wurtzite AlN, Ge–vacancy complex (Ge_{Al}–v_{N}), total magnetization (μB): 1 for q = +1, 0 for q = 0 | r²SCAN + one-dimensional multiphonon theory with HSE06 coupling (remark: other routes probably dominate; such values missed their lab check badly, and real capture can be far faster) | direct multiphonon capture cross-section at 300 K (electron capture at charge +1) 3.4e-18 cm²
HNMe2 adsorbed on α-cristobalite SiO2(101) with 4.9 OCH3 per nm², coverage 0.61 × 10¹⁴ cm⁻², molecular state | RPBE-D3//r²SCAN+rVV10 (remark: not checked against measurements; distant slab atoms move, so it may depend on the cell's size) | adsorption energy (negative if bound) -0.38 eV
O_N substitutional defect at the Σ5 (310)[001] STGB in B1-type TiN, 1 solute atom per 0.57 nm² | DFT (PBEsol) (remark: not checked against measurements) | Rice-Wang change in the work of separation per solute atom (negative if embrittling) (solute left where the cleavage finds it) 0.35 eV
the gas-phase dissociative ionization e⁻ + ZrCl3(OEt) → ZrCl2(OEt) + Cl⁺ + 2 e⁻ | CCSD(T)//ωB97X-D3(BJ) (remark: not checked against measurements) | thermochemical threshold energy at 0 K 17.90 eV
amorphous GeSe2, one triplet O2 molecule, at one cell's bottleneck, centred 2.06 Å from the nearest atom of the undisturbed glass, closest contact O to Se 2.94 Å | rev-vdW-DF2 on r²SCAN+rVV10 geometries (remark: not checked against measurements; a learned potential made the glass; the search can miss sites where the gas takes an electron or reacts) | barrier to permeation (highest point of the easiest path through the glass, relative to the free gas) 0.47 eV | barrier to diffusion (highest point of the easiest path through the glass, relative to the lowest site) 0.69 eV
NH₃ overlayer on Ir(100), in-plane cell area 1.19 nm² | rev-vdW-DF2 | mean adsorption energy per adsorbate (negative if bound) (0.8 per nm²) -1.39 eV | mean adsorption energy per adsorbate (negative if bound) (3.4 per nm²) -1.16 eV | mean adsorption energy per adsorbate (negative if bound) (5.0 per nm²) -0.95 eV | mean adsorption energy per adsorbate (negative if bound) (6.7 per nm²) -0.77 eV
N_O near the a-Al₂O₃/a-InGaZnO₄ interface, 2.6 Å from interface 2 in a-Al₂O₃, coordinated by 2 Al | HISS (remark: one site in one model; a metastable level in HSE06; includes a wider rearrangement of the stack; not converged with the cell's size; an unsure charge correction; its depth differs with its charge; the same calculation in HSE06 missed its lab check) | transition level above valence band of amorphous InGaZnO4 (+4/+3) 3.40 eV
adsorbate-free Ta(110) surface, ordered monolayer of the sulfonic acid C18H38O3S (R-SO3H → RSO3* + ½ H2, R = octadecyl), molecular coverage 5.21 nm⁻², 2 per periodic cell | rev-vdW-DF2 (remark: this kind of calculation missed its lab check) | monolayer thickness (from the uncoated surface's top atom to the molecules', not counting H) 24.0 Å
bare W(110) slab, surface W atom (bonded to 10 W, and to C of the adsorbate; 0.1 Å above the adsorbate-free surface's top heavy atom; one of 3 alike) beside the adsorbed product of the step Co(C5H5)(CO)* → Co(C5H5)* + CO* (earlier: CoCp(CO)2 dissociates at its bond to CO), adsorbate coverage of 0.88 per nm² | r²SCAN on r²SCAN+rVV10 geometries (remark: the product may have lower forms) | Bader charge of W (ground state) 0.31 e | Bader charge of W (with the core hole, counting its charge) -0.28 e | range of the initial-state W 4f7/2 shifts over the like atoms (highest less lowest) 0.21 eV
amorphous Ga-Zn oxide (Ga:Zn = 1:1), O atom (bonded to 4 Zn; 2.83 Å from the defect) at an O vacancy (charge +2; the missing O was bonded to 2 Ga and 2 Zn; nearest metals Ga at 1.9 Å, Zn at 2.2 Å, Zn at 2.3 Å, Ga at 3.3 Å and Zn at 3.6 Å) | LAK on r²SCAN geometries (remark: such values missed their lab check; a learned potential made the glass; includes a lasting rearrangement of the glass) | quadrupole coupling C_Q of ¹⁷O 3.61 MHz
hydroxylated m-ZrO₂(-111) at a bridging OH coverage of 4.5 nm⁻², surface O atom (bonded to H and Zr, and to Al of the adsorbate; 0.8 Å above the adsorbate-free surface's top heavy atom) beside intact adsorbed AlCl3, adsorbate coverage of 0.75 per nm² | r²SCAN on r²SCAN+rVV10 geometries (remark: a bond of the surface opens) | Bader charge of O (ground state) -1.42 e | Bader charge of O (with the core hole, counting its charge) -1.02 e
surface reaction CH₂CHCH_ads → CHCHCH_ads + H_ads on single-crystal Rh(100) | optB88-vdW//rev-vdW-DF2 (remark: the same calculation in rev-vdW-DF2 missed its lab check) | activation barrier from the adsorbed reactant 0.30 eV